Calculated properties

[DFT-r2SCAN] RuEuSi2 (P2_1/m, No. 11): magnetic moment per atom = 0.0 μB/atom
[DFT-r2SCAN] AgPb on amorphous Al2O3 (remark: a learned potential made the glass): vacuum work function of the separated metal slab = 3.88 eV, unrelaxed interfacial separation energy per unit area = 0.252 J m-2
[r2SCAN+rVV10] I41/amd YSi2(001) on Fm-3m PbTe(100): minimum interfacial distance = 2.91 Å, interface dipole potential = 0.295 eV
[r2SCAN+rVV10] Pt(110) [Fm-3m] deposited on ZnGeP2(110) [I-42d]: minimum interfacial distance = 2.21 Å, interface dipole potential = 0.710 eV
[r2SCAN+rVV10 with HSE06 band edges] HfO2(100) [P4_2/nmc] with a Cu2SiS3(010) [Cc] overlayer: valence-band offset (film minus the substrate) = 3.44 eV, conduction-band offset (film minus the substrate) = -0.354 eV
[r2SCAN+rVV10] RuS2(100) [Pa-3] deposited on Bi2OS2(001) [P4/nmm]: work of separation = 1.31 J m-2, minimum interfacial distance = 2.42 Å, interface dipole potential = 0.479 eV
[r2SCAN+rVV10] WC(10-10) [P-6m2] deposited on KH(100) [Fm-3m]: minimum interfacial distance = 3.32 Å, interface dipole potential = 1.69 eV
[r2SCAN+rVV10 with HSE06 band edges] R-3m CaCN2(11-20) on P63/mmc MoSe2(0001), fit 2: valence-band offset (film minus the substrate) = 0.0527 eV, conduction-band offset (film minus the substrate) = 3.51 eV
[r2SCAN+rVV10 with HSE06 band edges] film of Na(110) [Im-3m] on Ta2O5(111) [C2/c] (remark: this method failed a lab check: a barrier's change between two metals on one substrate): electron injection barrier = 0.323 eV, hole injection barrier = 4.36 eV
[r2SCAN+rVV10] CuScO2(11-20) [P6_3/mmc] deposited on Bi2SiO5(100) [Cmc2_1]: minimum interfacial distance = 2.19 Å, interface dipole potential = -1.02 eV
[DFT-r2SCAN] Al5Pd2Hf (I4/mmm, No. 139): magnetic moment per atom = 0.0 μB/atom
[r2SCAN+rVV10] FeAl6(100) [Cmcm] deposited on TaMoN(001) [P4/nmm]: work of separation = 1.89 J m-2, minimum interfacial distance = 1.96 Å, work function of the film minus that of the substrate = 1.22 eV
[r2SCAN+rVV10] monolayer WSSe (S side down) on Pb(111): unrelaxed separation energy per unit area = 0.410 J m-2, interlayer spacing at the contact = 3.30 Å, WF of the contact = 3.86 eV, ΔE_vac on adding the sheet = -0.182 eV
[r2SCAN+rVV10] NaMgAs(001) [P4/nmm] deposited on Sr3As4(010) [Fdd2]: work of separation = 0.446 J m-2, minimum interfacial distance = 2.83 Å, interface dipole potential = -0.589 eV
[r2SCAN+rVV10] Pt(001)/baddeleyite-type ZrO2(001) stack (remark: this method failed a lab check: a work of adhesion's change between two substrates): work of separation = 1.50 J m-2, work of adhesion (limited to the metal's work of cohesion) = 1.50 J m-2, Young–Dupré contact angle = 114 °
[r2SCAN+rVV10] RbLaO2(0001) [R-3m] deposited on BAs(111)B [F-43m], fit 2: work of separation = 0.453 J m-2, minimum interfacial distance = 3.53 Å